Computed values

## tetragonal Au3Ag2(121) slab in #83
r2SCAN meta-GGA results
vacuum work function: 4.8 eV